We ran r²SCAN+rVV10 on Hf at the coincidence interface of Cu(111) with two sheets of graphene (most stable interstitial site, one solute atom per 0.66 nm², matched at 12:13 surface cells, rotated by 16.1°, graphene strained by -1.5% and -1.5%) (remark: not checked against measurements; an idealized interface, with no sites tried inside the graphene) and found that its segregation energy ΔE_seg from a bulk Cu substitutional site (negative if bound) is 1.11 eV.
When initially bare GaAs(110), after adsorbing 8.9 HBr per nm² (1.35 nm² cell) is calculated with r²SCAN+rVV10 (remark: a rebuilt layer, which a real surface needn't reach; from a provisional projection), the mean Br-Ga ICOHP for added Br bonded to 1 Ga is -6.05 eV and the mean bromine–gallium bond order (ICOBI) for added bromine bound to 1 Ga is 0.90.
When a C atom (in a molecule with no bond to the surface; bonded to O and Co; one of 6 alike) of intact adsorbed dicobalt hexacarbonyl tert-butylacetylene on amorphous SiO2 with 4.1 Si-CH3 groups/nm² (coverage = 0.69/nm2) is calculated with HSE06 ΔSCF on r²SCAN+rVV10 geometries (remark: not checked against measurements; one small patch, and a learned potential made the glass; less sure, as electrons probably drifted into a level that the hole pulls down), the core-level C 1s binding-energy shift (relative to C bonded to O and Co in gaseous CCTBA, a mean over 6 such atoms) is -0.91 eV.
We ran DD-r²SCAN on a nitrogen dopant on an oxygen site in cubic scandium(III) oxide (Ia-3) (total magnetic moment 1 μB for q = +4 and 2 μB for q = +3, metastable configuration at q = +4) (remark: may be a broken-symmetry spin state; one charge is never the lowest (negative U); an unsure charge correction; the carrier changes its orbital on the way; such barriers missed their lab check, and real ones can be far lower) and found that its hole capture barrier from Marcus theory (initial charge state +3) is 0.10 eV.
We ran ωB97M-V/SMD//B3LYP-D4 on the aqueous cleavage of the Si-O bond of Si(NH2)3-OSiH3 (a cluster model of silicon oxynitride) by HF2⁻ with NH4⁺ (3 further explicit waters, etchant at 1 mol/L, its parts already together, associative path) (remark: this method missed its lab check) and found that its free energy of the pre-reaction complex with respect to the isolated reactants at 25 °C is 20.1 kJ/mol, its Gibbs free energy of the first transition state (Si-F bond formation) relative to the separated reactants at 25 °C is 22.2 kJ/mol, its ΔG of the first intermediate (adduct) vs. separated reactants at 25 °C is -37.3 kJ/mol, its ΔG of TS2 vs. separated reactants (H transfer, 25 °C) is -21.0 kJ/mol, its free energy of intermediate 2 (an adduct) with respect to the isolated reactants at 25 °C is -25.4 kJ/mol and its third transition-state free energy at 25 °C for silicon–oxygen bond formation with hydrogen transfer, referenced to infinitely separated reactants is 8.1 kJ/mol.
When the gas-phase ligand exchange SiHBr3 + SiH4 → SiH2Br2 + SiH3Br is calculated with PBE0-D3(BJ)//ωB97X-D3(BJ) (remark: not checked against measurements), the enthalpy of reaction at 298 K is 2.3 kJ/mol.
When interstitial iridium in 4H-carborundum (4H polytype, charge +2, spin 1/2, about Cs symmetry, nucleus: Si with 4 C at 1.87 to 1.88 Å, 3.76 Å from the atom with the most spin) is calculated with r²SCAN on HSE06 geometries (remark: this charge is never the stable one; sensitive to the k-mesh), the spin density integrated over the atom's Voronoi cell is 0.022 electrons.
When an O atom (of a hydroxyl; neighbours Ga at 1.91 Å (which has 5 O), In at 2.16 Å (6 O); H at 0.979 Å; 0.98 Å from the defect) at interstitial H (charge +1; as a hydroxyl; nearest metals Ga at 2.4 Å, Ga at 2.7 Å, In at 2.7 Å, Zn at 2.8 Å and Ga at 2.9 Å) in amorphous mixed oxide of indium, gallium and zinc in the atomic proportions 2:3:1 is calculated with LAK with a full core hole on r²SCAN geometries (remark: such values missed their lab check; a learned potential made the glass), the O K-edge XAS onset shift vs. the same atom in the defect-free structure is 2.19 eV and the shift in the center of gravity of the O K-edge absorption relative to the same atom without the defect is 0.88 eV.
When interstitial O in the subsurface of Al-terminated Al3Ti(110) (weakest-bound of 4 O_ads per cell (5.7 nm⁻²) taken to its lowest-energy site with depth between 2.15 and 5 Å, the rest remaining O_ads) is calculated with RPBE on rescaled rev-vdW-DF2 geometries (remark: the same calculation in rev-vdW-DF2 missed its lab check on pure metals; reference state: metastable, as a structure with another adatom moved lies lower), the energy relative to adsorbed O is 1.60 eV.
When Ta-O bond breaking by F⁻(aq) in Ta2O5 modeled as a TaO(OH)2-OTaO(OH)2 cluster (with 4 extra explicit water molecules and 1 M etchant, route where the new group first attaches to the metal) is calculated with ωB97M-V/C-PCM//B3LYP-D4 (remark: this method missed its lab check; includes the metal's uptake of water; the metal may hold too few waters; forms with a further bridge, which can be much lower, were left out), the free energy of the pre-reaction complex with respect to the isolated reactants at 25 °C is -147.9 kJ/mol, the Gibbs free energy of the first transition state (Ta-F bond formation) relative to the separated reactants at 25 °C is -114.4 kJ/mol, the free-energy difference at 25 °C (first intermediate, with the bond intact and a non-water entering group attached to the metal, minus separated reactants) is -189.3 kJ/mol, the ΔG(TS2, 2 H transfers) vs. separated reactants at 25 °C is -133.2 kJ/mol, the relative Gibbs energy ΔG of INT2 (bond uncleaved, incoming non-water group bound to the metal, 25 °C, separated reactants as zero) is -176.9 kJ/mol and the ΔG‡ for Ta-O bond cleavage via TS3 measured from the separated reactants at 25 °C is -117.9 kJ/mol.
We ran DFT-r2SCAN on NbAl3 (niobium trialuminide) (I4/mmm) (D0₂₂, [111] uniaxial-stress tension (transverse and shear stresses zero)) (remark: past the first instability in r2SCAN) and found that its [1-10] lateral strain at a longitudinal tensile strain of 15% is -1.1 %, its [1-10] lateral strain at a longitudinal tensile strain of 17.5% is -1.3 %, its [1-10] lateral strain at a longitudinal tensile strain of 20% is -1.5 %, its [1-10] lateral strain at a longitudinal tensile strain of 22.5% is -1.7 %, its [1-10] lateral strain at a longitudinal tensile strain of 25% is -1.8 % and its [1-10] lateral strain at a longitudinal tensile strain of 27.5% is -1.8 %.
We ran HSE06 ΔSCF on r²SCAN geometries on an antimony dopant on a gallium site in zinc-blende gallium monophosphide (charge +2, atom: Sb with 4 P at 2.49 Å, part of the defect) (remark: such values missed their lab check, which had only other elements; one k-point can split like atoms by about 0.3 eV) and found that its ΔEB(Sb 3d) relative to Sb_Ga (q = 0) is 1.93 eV.
When a Si dangling bond (backed by three C) with added S near the interface of nitrided SiO2 on the polar faces of 4H-SiC (0.7 Å into 4H-SiC from interface 1, Si face (0001) of 4H-SiC against nitrided SiO2) is calculated with HISS (remark: one site in one model; a lower structure may be missing; its depth differs with its charge; the same calculation in HSE06 missed its lab check), the Et − Ev (0/-1), 4H-SiC is 2.02 eV.
When a chromium dopant on a lanthanum site in A-lanthanum(III) oxide (μ_tot(q = +1) = 2 μB, μ_tot(q = 0) = 3 μB) is calculated with HSE06 + one-dimensional multiphonon theory (remark: the host also self-traps holes; from an extrapolated curve; such values missed their lab check badly, and real capture can be far faster), the σp(T = 300 K) for direct multiphonon capture of a hole at a defect of charge 0 is 4.4e-19 cm², the σp(T = 150 K) for direct multiphonon capture of a hole at a defect of charge 0 is 7.8e-20 cm², the σp(T = 450 K) for direct multiphonon capture of a hole at a defect of charge 0 is 1.9e-18 cm², the Cp (300 K, direct multiphonon capture, defect charge q = 0 before capture) is 3.4e-12 cm³/s and the apparent activation energy Eσ for hole capture at charge 0, from the cross-section near 300 K is 0.09 eV.
When an O atom (bonded to 3 In and 1 Zn; 3.34 Å from the defect) at an O vacancy with one H 3.6 Å away (charge -1; as H on metal; the missing O was bonded to 3 In and 1 Ga; the metals nearest to the vacant site are Zn at 1.5 Å, Ga at 1.6 Å, In at 2.5 Å, Zn at 2.8 Å and Zn at 3.5 Å) in amorphous mixed oxide of indium, gallium and zinc in the atomic proportions 3:1:2 is calculated with DFT-r2SCAN (remark: such values missed their lab check; a learned potential made the glass; it may ionize in a larger cell; metals trap two of the electrons, and in HSE06 such forms are almost never as stable as charge +1), the C_Q (e²qQ/h) of ¹⁷O is -3.63 MHz and the ηQ is 0.24.
When Ge–Ge bond cleavage in GeH(GeH3)(OH)-GeH3 (Ge cluster model) by H2O, assisted by NH3, in aqueous solution (explicit solvation by 3 further H2O, 1 mol dm⁻³ etchant, by an associative mechanism) is calculated with PBE0-D3(BJ)/SMD//B3LYP-D4 (remark: this method missed its lab check), the free energy of the pre-reaction complex with respect to the isolated reactants at 25 °C is 15.4 kJ/mol, the ΔG of the first intermediate (adduct) vs. separated reactants at 25 °C is 56.5 kJ/mol, the free energy of the second transition state (Ge–Ge bond breaking) with respect to the isolated reactants at 25 °C is 101.5 kJ/mol, the ΔG(IM2) relative to isolated reactants (bond cleaved, new group on central atom, T = 25 °C) is 82.3 kJ/mol, the free energy of the H-transfer transition state TS3 relative to the isolated reactants at 25 °C is 107.0 kJ/mol and the product-complex free energy at 25 °C, referenced to the free reactants is 24.6 kJ/mol.
We ran r²SCAN+rVV10 on rock-salt GaN co-doped with 8.33 at.% Zn and 8.33 at.% Sn (cation basis) (zero stress, one Ga40Zn4Sn4N48 special quasirandom structure (SQS)) and found that its cell volume divided by the number of cation sites is 19.27 Å^3.
We ran PBEsol with a finer k-mesh on r²SCAN+rVV10 geometries on a short-circuited metal-insulator-metal stack (metal: Cu(111), insulator: wurtzite Zn0.67Mg0.33O(0001)) (8 cation layers thick, ordered alloy with minority cations in zigzag chains, fcc Cu strained to match the film, abrupt interfaces, single domain) (remark: the same calculation in HSE06 missed its lab check; a band edge is near the Fermi level in r2SCAN+rVV10, so carriers may spill into the film) and found that its Φn (P pointing away from the interface) is 0.00 eV, its EC − EF at the interface that the polarisation points towards is 0.22 eV, its hole SBH at the interface on the tail side of the polarization vector is 1.62 eV and its p-type Schottky barrier with polarisation pointing towards the interface is 1.39 eV.
When a Zn atom (bonded to 4 O at 1.95 to 2.09 Å) (the lower in coupling of 2 such) in amorphous gallium-zinc oxide (1:5 Ga:Zn) (melt-quench model no. 6, without defects) is calculated with DFT-r2SCAN (remark: such values missed their lab check; a learned potential made the glass), the ⁶⁷Zn NMR quadrupolar coupling parameter C_Q is 34.7 MHz and the ηQ is 0.26.
We ran HISS on an O dangling bond (backed by two Hf) near the interface of amorphous HfO2 on monolayer MoS2 (1.4 Å into the amorphous HfO2 from interface 2) (remark: one site in one model; shallow levels aren't counted) and found that its lowest-energy charge state when the Fermi level lies at the monolayer MoS2 valence-band edge is 1 e and its lowest-energy charge state when the Fermi level is at the conduction band edge of the MoS2 monolayer is -1 e.
When the 8-formula-unit perovskite SrZrO3 cell containing 1 Y and 1 Ta in place of Zr atoms (space group P-1, lowest-energy configuration sampled, fully relaxed at zero pressure) is calculated with DFT-PBEsol (remark: not checked against measurements), the minimum Γ-point optical phonon wavenumber (40-atom cell, without LO/TO splitting) is 63 cm⁻¹ and the maximum zone-center optical frequency ω_max for the 40-atom cell excluding LO-TO splitting is 788 cm⁻¹.
When thermal ALD of nickel on Ni(111) from nickelocene, then HCHO (doses: 10 Pa for 2 s then 100 Pa for 10 s, with 5 s purges) is calculated with a mean-field microkinetic model on optB88-vdW//rev-vdW-DF2 (worse than guessing on published processes) (remark: this model missed its lab check; the model has no sink for the precursor's carbon, so any that stays limits growth; no growth of Ni, with solid C favoured; that may be false, as this functional puts deposition too far uphill), the net Ni atom uptake per ALD cycle at 100 °C is 0.00 atoms/nm², the net Ni atom uptake per ALD cycle at 200 °C is 0.00 atoms/nm², the net Ni atom uptake per ALD cycle at 300 °C is 0.00 atoms/nm² and the net Ni atom uptake per ALD cycle at 400 °C is 0.096 atoms/nm².
We ran rev-vdW-DF2 on OH adsorbed on C6H6-precovered Mo(321) with 1.2 C6H6 per nm² (A = 1.67 nm²) and found that its net atoms-in-molecules (AIM) charge of the adsorbate is -0.61 e, its ΔWF on adsorption is -0.02 eV and its highest harmonic wavenumber of the adsorbate is 3601 cm⁻¹.
When the recoil ejection of Ta from the surface of bare cubic TaN(100) (kick along the outward normal to the Ta atom, which has 5 Ta-N bonds to the surface and lies 0.35 Å below the highest atom, 0.77 nm² cell at 0 K) is calculated with r²SCAN molecular dynamics (remark: not checked against measurements; r2SCAN probably overstates the slab's magnetism), the Eth for recoil ejection is 9.23 eV and the recoil threshold energy normalised by the frozen-atom removal energy is 1.00.